BaH₇Rh₂ (space group #65) by r2SCAN → spread of SC gap Δ(k) over the FS, r2SCAN 126 %, coherence length ξ of the defect-free superconductor calculated with the r2SCAN functional 751 nm, λL (clean limit, r2SCAN) 52 nm, electron–phonon coupling constant times mean square phonon energy in r2SCAN 3278 meV², ω_log (r2SCAN) 62.8 meV
C₄ErNb₃ (space group #166) by r2SCAN → spread of SC gap Δ(k) over the FS, r2SCAN 35 %, coherence length ξ of the defect-free superconductor calculated with the r2SCAN functional 22 nm, λL (clean limit, r2SCAN) 65 nm, electron–phonon coupling constant times mean square phonon energy in r2SCAN 1356 meV², ω_log (r2SCAN) 24.9 meV, clean-limit depairing current density 110 MA/cm²
Bi₄La₂Rh (space group #115) by r2SCAN → spread of SC gap Δ(k) over the FS, r2SCAN 46 %, coherence length ξ of the defect-free superconductor calculated with the r2SCAN functional 28 nm, λL (clean limit, r2SCAN) 90 nm, λ⟨ω²⟩ 96 meV², ω_log (r2SCAN) 5.6 meV
PtZnGe (space group F-43m) by r2SCAN → spread of SC gap Δ(k) over the FS, r2SCAN 21 %, coherence length ξ of the defect-free superconductor calculated with the r2SCAN functional 130 nm, λL (clean limit, r2SCAN) 37 nm, electron–phonon coupling constant times mean square phonon energy in r2SCAN 111 meV², ω_log 5.3 meV